First-principles data

At the DFT-r2SCAN level, a (0001) slab of VAu3 (P6_3/mmc, #194) (9.2 Å thick film) (remark: not the ground state; doubtful: it includes the strain energy of another functional's geometry) shows a surface energy γ of 0.96 J/m^2.
According to DFT-PBEsol, a (010) slab of NbCuTe2 (P2_1/m, #11) (7.5 Å thick film) has a surface energy γ of 0.72 J/m^2.
At the DFT-PBEsol level, a (10-10) slab of Ru2CoAl3 (P-3m1, #164) (10.8 Å thick film) shows a surface energy γ of 2.95 J/m^2.
At the N12 level, a (010) slab of Y4CuIn (P2_1/m, #11) (10.4 Å thick film) (remark: doubtful: it includes the strain energy of another functional's geometry) shows a surface energy γ of 1.29 J/m^2.
At the MS1 level, the (11-20) surface of HfNi2As2 (P-3m1) (3.9 Å film) (remark: doubtful: it includes the strain energy of another functional's geometry) shows a surface energy γ of 1.16 J/m^2.
According to HISS, a (11-20) slab of MgSc2Pd4Sn (R-3m, #166) (9.1 Å thick film) (remark: doubtful: it includes the strain energy of another functional's geometry) has a surface energy γ of 1.25 J/m^2.
At the PET-OMat-S (machine-learned potential) level, the (010) surface of Sr2Ir2CuSi3 (Amm2) (8.4 Å film) shows a surface energy γ of 1.11 J/m^2.
According to DFT-PBEsol, a (10-10) slab of Mn5Ir (P-62m, #189) (15.1 Å thick film) has a surface energy γ of 3.56 J/m^2.
According to DFT-PBEsol, a (110) slab of Cs2NaScH6 (Fm-3m, #225) (12.5 Å thick film) has a surface energy γ of 0.32 J/m^2.
At the DFT-r2SCAN level, a (100) slab of AgBiF4 (I4_1md, #109) (11.5 Å thick film) shows a surface energy γ of 0.27 J/m^2.
According to DFT-PBEsol, the (100) surface of ScZrTe (P4/nmm) (12.2 Å film) has a surface energy γ of 1.22 J/m^2.
At the DFT-HSE06 level, a (100) slab of Nb3MoCN2 (Immm, #71) (8.7 Å thick film) (remark: doubtful: it includes the strain energy of another functional's geometry) shows a surface energy γ of 1.79 J/m^2.
According to MACE-MPA-0 (machine-learned potential), a (100) slab of MgZr3N4 (I4/mmm, #139) (6.8 Å thick film) has a surface energy γ of 1.39 J/m^2.
According to SCAN+rVV10, a (010) slab of Ga5AlP4As2 (Cm, #8) (17.5 Å thick film) (remark: doubtful: it includes the strain energy of another functional's geometry) has a surface energy γ of 0.90 J/m^2.
At the DFT-r2SCAN level, a (100) slab of zircon-type thulium orthovanadate (3.5 Å thick film) (remark: doubtful: it includes the strain energy of another functional's geometry) shows a surface energy γ of 0.72 J/m^2.
According to PET-OMat-S (machine-learned potential), a (11-20) slab of SrLaPt2As2 (P-3m1, #164) (8.6 Å thick film) has a surface energy γ of 0.94 J/m^2.
According to DFT (LDA), a (101) slab of CuSn4 (P4/nbm, #125) (4.3 Å thick film) has a surface energy γ of 0.66 J/m^2.
According to PET-MAD-S 1.6 (machine-learned potential), a (001) slab of Ti3MoRh (Cmcm, #63) (8.8 Å thick film) has a surface energy γ of 2.50 J/m^2.
According to DFT-r2SCAN, a (110) slab of LaYAgZn (P4mm, #99) (7.7 Å thick film) has a surface energy γ of 0.98 J/m^2.
At the DFT-HSE06 level, a (001) slab of BiAlO3 (Pcca, #54) (9.8 Å thick film) shows a surface energy γ of 1.62 J/m^2.
According to DFT-PBEsol, a (001) slab of beryllium diphosphide (BeP2) (P4_12_12, #92) (17.0 Å thick film) has a surface energy γ of 0.87 J/m^2.
At the HISS+SOC level, a (100) slab of BeTl2SiTe4 (I-42m, #121) (4.2 Å thick film) (remark: doubtful: it includes the strain energy of another functional's geometry) shows a surface energy γ of 0.21 J/m^2.
At the HISS level, a (001) slab of ZrNiGe (Pnma, #62) (3.6 Å thick film) (remark: doubtful: it includes the strain energy of another functional's geometry) shows a surface energy γ of 2.36 J/m^2.
According to DFT-r2SCAN, a (11-20) slab of SrAl (R-3m, #166) (6.7 Å thick film) has a surface energy γ of 0.70 J/m^2.
According to r²SCAN+D3(BJ)-ATM, a (001) slab of Y5InSe4 (I4/m, #87) (8.7 Å thick film) has a surface energy γ of 0.76 J/m^2.
At the DFT-PBEsol level, a (11-20) slab of Mn2Co2SiGe (P-6m2, #187) (6.0 Å thick film) shows a surface energy γ of 2.19 J/m^2.
According to DFT-PBEsol, the (101) surface of Au2Sn (I4/mmm) (13.6 Å film) has a surface energy γ of 0.76 J/m^2.
According to DFT-PBEsol, the (101) surface of PdAuIn4 (P4/mmm) (11.1 Å film) has a surface energy γ of 0.80 J/m^2.
At the HISS+SOC level, a (10-10) slab of Mg3Y3PtSi2 (P-62m, #189) (12.4 Å thick film) (remark: doubtful: it includes the strain energy of another functional's geometry) shows a surface energy γ of 1.39 J/m^2.
According to rev-vdW-DF2, a (110) slab of CaPtZn3 (Cmcm, #63) (20.5 Å thick film) (remark: doubtful: it includes the strain energy of another functional's geometry) has a surface energy γ of 1.10 J/m^2.
At the PET-OMat-S (machine-learned potential) level, a (11-20) slab of La6RhCo2 (P-31m, #162) (7.0 Å thick film) shows a surface energy γ of 0.66 J/m^2.
According to vdW-DF-cx, a (110) slab of Sc2RuSn (P4/mmm, #123) (9.1 Å thick film) (remark: doubtful: it includes the strain energy of another functional's geometry) has a surface energy γ of 1.64 J/m^2.